CHC* dissociation into CH* and C* on Mo(321)
functional: r2SCAN+rVV10//rev-vdW-DF2
remark: not checked against measurements
ΔE of reaction with adsorbates at infinite separation: 0.28 eV

β-Si3N4(0001) with 6.0 OH and 6.0 NH per nm², reaction [C4H12NSi]* + Ru(tmm)(CO)3 → [C4H12NSi]Ru(tmm)(CO)2* + CO (Ru(tmm)(CO)3 = tricarbonyl(trimethylenemethane)ruthenium) at a full inhibitor layer of bis(dimethylamino)dimethylsilane (bound by SiMe2(NMe2)2 + H* → SiC4H12N* + C2H7N; 2.0 per nm²), less one molecule per cell,, 1.50 nm² cell
functional: rev-vdW-DF2//r2SCAN+rVV10
remark: not checked against measurements; the slab has a lower form
ΔE, separated reactants → adsorbed products: 1.07 eV
reaction energy from the separated reactants to the separated products: 1.08 eV

amorphous HfO₂ film surface with an areal OH density of 6.7/nm², reaction [C4H9S]* + Hf(NMe2)4 → NMe2* + [C4H9S]Hf(NMe2)3 (Hf(NMe2)4 = tetrakis(dimethylamido)hafnium) at a full inhibitor layer of butanethiol (bound by BuSH + OH* → C4H9S* + H2O; 3.3 per nm²), less one molecule per cell,, 1.19 nm² cell
functional: optB88-vdW//r2SCAN+rVV10
remark: not checked against measurements; in the adsorbed product the ligand only bridges to the surface; one patch of a glass that a learned potential made
ΔE, separated reactants → adsorbed products: -1.31 eV

Si₄O₅N₂ with an amorphous structure, reaction Si-N + H2O → Si-OH + H-N of one molecule with one Si-N bond, at one 1.84 Å bond picked for a low transition state and for a low product, with the attacked Si bonded to 3 O and 1 N, and the leaving N to 3 Si at angles of 110° and 142° to the bond
functional: PBE0-D3(BJ) on r2SCAN+rVV10 geometries
remark: the same calculation in r2SCAN+rVV10 missed its lab check on reaction energies; a learned potential made the glass
reaction energy ΔE referenced to the isolated molecule and the bare glass, negative if favorable: -2.58 eV

reaction Ta((CH3)3CN)(NH2)* → Ta((CH3)3CNH)(NH)* on N-terminated ε-TaN(10-11)
functional: rev-vdW-DF2
remark: this method puts whole depositions too far uphill
ΔE of reaction with adsorbates at infinite separation: 0.17 eV

fluorinated hexagonal wurtzite (P6_3mc) ZnO(10-10) with 11.9 F/nm², ligand transfer F* + Zn(CH3)2 → CH3* + ZnF(CH3), which hands CH3 to a top Zn atom (originally bonded to 4 F and 1 O), 1.34 nm² cell
functional: rev-vdW-DF2//r2SCAN+rVV10
remark: not checked against measurements; other bonds change too; the surface is metastable, as it has a lower form
reaction energy from the separated reactants to the separated products: 0.37 eV
ΔE_rxn (separated reactants → adsorbed products, before desorption): -0.73 eV
energy to desorb the gaseous product: 1.10 eV

step in which adsorbed CH₂C(O)CHC(CH₂)O and adsorbed O react to give adsorbed CH₂C(O)CHC(CH)O and adsorbed OH on Ru(10-11)
functional: RPBE//rev-vdW-DF2
remark: not checked against measurements
ΔE of reaction with adsorbates at infinite separation: 0.94 eV

the reaction C2H5* + O* → CH3CH* + OH* on Pt(111)
functional: RPBE//rev-vdW-DF2
remark: not checked against measurements
ΔE of reaction with adsorbates at infinite separation: 0.08 eV